First-principles data

| formula | case | method | remark | change in slab spin moment due to the molecular overlayer (ferromagnetic state) [μB per molecule] |
|---|---|---|---|---|
| clean cobalt (0001) surface | ordered monolayer of the carboxylic acid C3H6O2 (R-COOH → RCOO* + ½ H2, R = ethyl), molecular coverage 3.81 nm⁻², 1 per periodic cell | rev-vdW-DF2 | not checked against measurements; uncertain by about 0.2 μB | -0.1 |